Computed values

## quartz (SiO2) (P3221), Sn substitutional on Si neighboring a H interstitial (Sn_Si–H_i), q = +1, point group C1
PBEsol at r2SCAN's lattice results
d(H–O) at the defect: 1.014 Å
H...O separation between the hydrogen of the defect and the closest acceptor it points towards: 1.884 Å

## baddeleyite-type HfO2, Sc substitutional on Hf neighboring a H interstitial (Sc_Hf–H_i), q = 0, point group C1
r²SCAN results
d(H–O) at the defect: 0.985 Å
H...O separation between the hydrogen of the defect and the closest acceptor it points towards: 1.812 Å
total spin magnetic moment: 0 Bohr magnetons

## sinoite (Si2N2O), Si vacancy neighboring a H interstitial (V_Si–H_i), q = -3, point group C1
PBEsol at r2SCAN's lattice results
d(H–O) at the defect: 1.044 Å
H...N separation between the hydrogen of the defect and the closest acceptor it points towards: 1.675 Å

## ZnO, Li substitutional on Zn neighboring a H interstitial (Li_Zn–H_i), q = 0, C3v
RPBE at r2SCAN's lattice results
d(H–O) at the defect: 0.971 Å
H...O separation between the hydrogen of the defect and the closest acceptor it points towards: 2.508 Å
mean Li–O distance (defect Li to 3 O neighbours): 1.847 Å

## alpha-Al2O3 (R-3c), interstitial H next to interstitial H, charge +2, C1 symmetry
HSE06 at r2SCAN's lattice results
length of the shortest H–O bond at the defect center: 0.984 Å
d(H···O) for the other of the two defect H atoms (to the nearest acceptor it points toward): 1.696 Å
2nd shortest d(H–O) at the defect: 0.987 Å
H···O separation between one of the defect's two hydrogen atoms and the nearest acceptor it points towards: 1.699 Å

## β-Ga2O3 (C2/m), H interstitial neighboring interstitial O (H_i–O_i), -1 charge state, slightly distorted from Cs to C1 symmetry
PBEsol at r2SCAN's lattice results
d(H–O) at the defect: 1.015 Å
H...O separation between the hydrogen of the defect and the closest acceptor it points towards: 1.322 Å

## monoclinic ZrO2 (P21/c), Y on Zr's site next to interstitial H, charge 0, C1 symmetry
r²SCAN results
d(H–O) at the defect: 0.975 Å
H...O separation between the hydrogen of the defect and the closest acceptor it points towards: 1.943 Å
total spin magnetic moment: 0 Bohr magnetons

## InGaZnO4 (P2/m), Li on Zn's site next to interstitial H, Ga and Zn ordered in rows, charge 0, C1 symmetry
PBEsol at r2SCAN's lattice results
d(H–O) at the defect: 1.027 Å
H...O separation between the hydrogen of the defect and the closest acceptor it points towards: 1.61 Å
d(Li–H) at the defect: 1.823 Å

## ordered Hf0.5Zr0.5O2 (Pc), Ga substitutional on Hf neighboring a H interstitial (Ga_Hf–H_i), orthorhombic (polar), alternately stacked (001) planes of Hf and Zr, defect charge 0, C1 point symmetry
RPBE at r2SCAN's lattice results
d(H–O) at the defect: 0.987 Å
H...O separation between the hydrogen of the defect and the closest acceptor it points towards: 1.813 Å

## bixbyite In2O3 (Ia-3), Si substitutional on In neighboring a H interstitial (Si_In–H_i), q = +2, point group C1
HSE06 at r2SCAN's lattice results
d(H–O) at the defect: 0.979 Å
H...O separation between the hydrogen of the defect and the closest acceptor it points towards: 1.744 Å
mean Si–O distance (defect Si to 4 O neighbours): 1.684 Å

## hafnon (HfSiO4), Si-on-Hf antisite neighboring a H interstitial (Si_Hf–H_i), q = +1, point group C1
HSE06 at r2SCAN's lattice results
d(H–O) at the defect: 0.991 Å
H...O separation between the hydrogen of the defect and the closest acceptor it points towards: 1.757 Å

## CaF2 (Fm-3m), O substitutional on F neighboring a H interstitial (O_F–H_i), q = 0, C3v
r²SCAN results
d(H–O) at the defect: 0.963 Å
H...F separation between the hydrogen of the defect and the closest acceptor it points towards: 2.307 Å
total spin magnetic moment: 0 Bohr magnetons

## rutile TiO2 (P42/mnm), H interstitial neighboring a H interstitial (H_i–H_i), q = +2, point group C1
r²SCAN results
remark: the perfect host has unstable modes in r2SCAN
length of the shortest H–O bond at the defect center: 0.978 Å
d(H···O) for the other of the two defect H atoms (to the nearest acceptor it points toward): 2.067 Å
2nd shortest d(H–O) at the defect: 0.979 Å
H···O separation between one of the defect's two hydrogen atoms and the nearest acceptor it points towards: 2.022 Å
total spin magnetic moment: 0 Bohr magnetons

## rutile GeO2, Ga substitutional on Ge neighboring a H interstitial (Ga_Ge–H_i), q = 0, point group C1
PBEsol at r2SCAN's lattice results
d(H–O) at the defect: 1.008 Å
H...O separation between the hydrogen of the defect and the closest acceptor it points towards: 1.862 Å

## MgO, B substitutional on Mg neighboring a H interstitial (B_Mg–H_i), charge state +2, Cs symmetry
HSE06 at r2SCAN's lattice results
d(H–O) at the defect: 0.970 Å
H...O separation between the hydrogen of the defect and the closest acceptor it points towards: 2.311 Å
mean B–O distance (defect B to 3 O neighbours): 1.395 Å

## bixbyite Sc2O3, H interstitial (H_i), q = +1, point group C1
RPBE at r2SCAN's lattice results
d(H–O) at the defect: 1.008 Å
H...O separation between the hydrogen of the defect and the closest acceptor it points towards: 1.661 Å